Calculated properties

Ti2TaNbRu4 (P4/mmm); WC (remark: doubtful); density of states within about 0.2 eV of the Fermi level 0.861 states/eV per atom
Ti₂Ta₃Nb₃C₄ (P3m1, no. 156); LDA (remark: doubtful); density of states within about 0.4 eV of the Fermi level 0.591 states/eV per atom
TiSiC₂ (P6₃mc, no. 186); PET-OMat-S+D3(BJ) (machine-learned potential); volume 11.6 Å³ per atom
GeSe₂, two-dimensional crystal; HSE; ionization potential 5.64 eV